First-principles data

Compound	Space group	System	measured	Method	Remark	Calculated energy gap [eV]
ZrS2	R-3m	+1% biaxial strain in the (0001) plane, other dimensions held	ZrS2 (P-3m1): band gap = 1.68 eV (n-type)	HSE06+D3(BJ)	-	1.52
NiCN2 (nickel cyanamide)	R-3m	(0001) in-plane biaxial strain of -4.5%	-	evGW0@r²SCAN	-	3.06
LiRuCl6	R-3	-	-	DFT-HSE06	not the ground state	1.52
TaWGe	P4/nmm	-	-	DFT-HSE06	-	0.00